Computed values

compound	space group	functional	computed band gap E_g [eV]
Sn3Zn3As2P4	No. 8	r²SCAN	0.00